According to an optimally tuned hybrid (PBE-based), SrAg2GeS4 [I222, No. 23] has a tuned short-range Fock exchange fraction α of 28.0 % and a spread of the WF selected for tuning of 2.14 Å².

At the HSE06 (on a learned potential's structures, which DFT didn't relax again where its forces were small, with any size correction from that potential's own relaxations, and in HSE06's lattice) level, Y2CrSbO7 [Imma, No. 74] shows a HSE06-calculated migration energy E_m of Cu_i along the easiest route of 2.005 eV.

According to r2SCAN, the (21-30) surface of TiMn2 [P63/mmc] has a vacuum work function of 3.90 eV.

According to r²SCAN+rVV10, Eu [Cmme, No. 67] has a maximum on-site magnetic moment of 7.27 μB, a μ_0M_s of 0.00 T, an absolute spin polarisation at the Fermi level of 0.00 % and an energy change from FM to the most stable non-FM ordering of -57.5 meV per magnetic atom. Measurements on Eu (bcc, Im-3m) find an ordered moment of 5.9 μB (for Eu, helicoidal structure).